DFT results

compound; space group; case; method; remark; result
c-boron arsenide; -; arsenic-on-boron antisite defect, spin-polarized, total moment 0 μB at charge state +2 and 1 μB at charge state +1; DFT-r2SCAN; such values missed their lab check; "relaxation energy in charge state +2, from the equilibrium geometry of charge state +1 0.07 eV; Huang–Rhys factor for lattice relaxation after the charge-state change +1 → +2, evaluated in charge state +2 2.2; effective harmonic phonon energy of the q = +2 potential energy curve in the +2/+1 configuration coordinate diagram 33 meV; relaxation energy in charge state +1, from the equilibrium geometry of charge state +2 0.07 eV; Huang–Rhys factor for lattice relaxation after the charge-state change +2 → +1, evaluated in charge state +1 2.2; effective harmonic phonon energy of the q = +1 potential energy curve in the +2/+1 configuration coordinate diagram 32 meV"
cleavage of the Si–H bond in the SiH(SiH3)2–H cluster model of silicon by F⁻ in aqueous solution; -; associative pathway, 6 additional explicit waters, etchant concentration 1 mol/L; ωB97M-V/C-PCM//B3LYP-D4; this method missed its lab check; "overall free-energy barrier ΔG‡ (25 °C, largest climb from the reactants or any earlier minimum) 108.5 kJ/mol; per-bond log10 TST rate (rate in s⁻¹) for 1 M etchant at T = 25 °C -6.2"
freestanding (101)-oriented tetragonal Hf0.5Zr0.5O2 (P42/nmc) thin film with a thickness of 6 cation layers; -; hkl in the 3.6 × 3.6 × 5.2 Å setting, alternating-plane Hf/Zr ordering, unpassivated, 1 Be-substituted Hf sites and 1 O vacancy per 45 Å² cell, dopants in the second cation layer; r2SCAN on r2SCAN+rVV10 geometries; "not checked against measurements; the doped film is only metastable"; "E_sol per Be (wurtzite BeO → monoclinic HfO2) 1.425 eV per Be; E_vac offset change vs. undoped film (dopant-side face − far face) -0.87 eV"
single niobium adatom at the B-type step edge, with its triangular microfacet, on iridium (111); -; -; transition-state theory on RPBE with r2SCAN+rVV10's prefactor; "the same calculation in r2SCAN+rVV10 missed its lab check on barriers; the prefactor is assumed, and may be tenfold off"; "frequency per pathway of exchange descent at the step edge at 25 °C 90000 s⁻¹; frequency per pathway of exchange descent at the step edge at 100 °C 3e+06 s⁻¹; frequency per pathway of exchange descent at the step edge at 250 °C 1.6e+08 s⁻¹; frequency per pathway of exchange descent at the step edge at 400 °C 1.4e+09 s⁻¹"
aminated (001) surface of monoclinic HfO2 with 3.8 bridging NH2 and 3.8 bridging OH groups per nm²; -; "surface Hf atom (bonded to 6 O and N, and to F of the adsorbate; 1.6 Å below the adsorbate-free surface's top heavy atom) beside intact adsorbed MoF6, adsorbate coverage of 0.95 per nm²"; r2SCAN ΔSCF on r2SCAN+rVV10 geometries; "its lab check passed, but had no case like this; the surface is metastable, as it has a lower form; its calibration, in a metal, may not carry over; at best metastable, as a reacted form is lower; less sure for a transition metal in a compound"; Hf 4f7/2 core-level binding energy (CLBE, from the surface's pre-adsorption vacuum level, aligned to one measured peak) 21.21 eV
MoC; P-6m2; interstitial Si; DFT-r2SCAN; -; "Bader charge on Si 1.85 e; Si site moment, m(Si) 0 μ_B; relaxation volume ΔV_rel 13.5 Å3; minimum Si-C distance 1.81 Å; minimum Si-Mo distance 2.32 Å"
missing O atom with 2 H atoms added, near the boundary of amorphous Al2O3 on amorphous SiO2; -; 5.2 angstroms inside the Al2O3 (amorphous) from interface 1; HISS; "one site in one model; a nearby site is lower; a lower state of another sort isn't counted; includes a wider rearrangement of the stack; a lower structure may be missing; not checked against measurements"; passivation reaction energy at the midgap Fermi level of amorphous Al2O3, chemical potential set by H2 molecules (negative if exothermic) -1.45 eV
gaseous Re(SiClF2)Cl4; -; -; r2SCAN-D4//ωB97X-D3(BJ); "the singlet is spin-contaminated, so the true gap may be twice this; strong spin-orbit coupling is left out"; ES − ET 28.6 kJ/mol